{"compound": "the reaction Ru(CH2CHCHCH2)(CO)3(g) + H2(g) → Ru(s) + 2 C2H4(g) + 3 CO(g)", "method": "RPBE//rev-vdW-DF2", "remark": "this method missed its lab check, putting depositions too far uphill", "electronic reaction energy [eV]": 2.22, "reaction free energy with each gas at 1 bar (200 °C) [eV]": -0.11, "reaction free energy with each gas at 1 bar (300 °C) [eV]": -0.58, "reaction free energy with each gas at 1 bar (400 °C) [eV]": -1.04}
{"compound": "reaction MoOCl4(g) + 4/3 CH3OH(g) → Mo(s) + 1/3 CO2(g) + CO(g) + 4 HCl(g) + 2/3 H2O(g)", "method": "optB88-vdW//rev-vdW-DF2", "remark": "this method missed its lab check, putting depositions too far uphill", "electronic reaction energy [eV]": 2.88, "reaction free energy with each gas at 1 bar (200 °C) [eV]": 0.09, "reaction free energy with each gas at 1 bar (300 °C) [eV]": -0.40, "reaction free energy with each gas at 1 bar (400 °C) [eV]": -0.88}
{"compound": "TiSi2 deposition via Ti(C6H6)2(g) + 2 SiCl4(g) + 4 H2(g) → TiSi2(s) + 2 C6H6(g) + 8 HCl(g)", "method": "optB88-vdW//rev-vdW-DF2", "remark": "this method missed its lab check, putting depositions too far uphill", "electronic reaction energy [eV]": 4.86, "reaction free energy with each gas at 1 bar (200 °C) [eV]": 2.64, "reaction free energy with each gas at 1 bar (300 °C) [eV]": 2.17, "reaction free energy with each gas at 1 bar (400 °C) [eV]": 1.71}
{"compound": "reaction Ti(CH3)Cl3(g) + 5/2 [AlCl3]2(g) + 15/2 H2(g) → Al3Ti(s) + Al(CH3)Cl2(g) + AlCl(g) + 15 HCl(g)", "method": "optB88-vdW//rev-vdW-DF2", "remark": "this method missed its lab check, putting depositions too far uphill", "electronic reaction energy [eV]": 19.64, "reaction free energy with each gas at 1 bar (200 °C) [eV]": 15.24, "reaction free energy with each gas at 1 bar (300 °C) [eV]": 14.34, "reaction free energy with each gas at 1 bar (400 °C) [eV]": 13.46}